Computed values

Sb impurity at the Sigma 3 (111) symmetric tilt boundary about [1-10] in bcc Mo (most open Mo substitutional site, solute coverage 1/0.69 nm⁻²) was studied in r2SCAN (remark: this method missed its lab check), where its solute segregation energy, referenced to a substitutional site in bulk Mo (negative values favour segregation) equals -1.19 eV.

Pd at the coincidence interface of Mo(110) with Ti-terminated TiN(111) (one solute atom per 0.98 nm², matched at 14:13 surface cells, rotated by 0.8°, TiN strained by 0.2% and -2.7%) was studied in r2SCAN (remark: not checked against measurements; an idealized interface, with no sites tried inside the TiN), where its lowest segregation energy, referenced to a substitutional site in bulk Mo (negative values favour segregation) equals -0.76 eV.

Ru segregated to the coincidence interface between Mo(110) and Ti(0001) (solute coverage 1 atom per 1.05 nm², 15:14 coincidence cell, 0.4° rotation, Ti strained 1.4% and -0.6%) was studied in r2SCAN (remark: not checked against measurements; an idealized interface, with no sites tried inside the Ti; the partner has distorted; may depend strongly on the coverage), where its lowest segregation energy, referenced to a substitutional site in bulk Mo (negative values favour segregation) equals -2.52 eV.